Calculated properties

1. Ir(100) with adsorbed BF: rev-vdW-DF2 shortest adsorbate-to-substrate B–Ir bond distance 2.27 Å, internal B-F bond length of the adsorbate 1.33 Å